DFT (r2SCAN) predicts that a substitutional aluminum impurity at the boron site (Al_B) in zincblende boron nitride (neutral) has an off-center displacement of Al of 0.00 angstrom.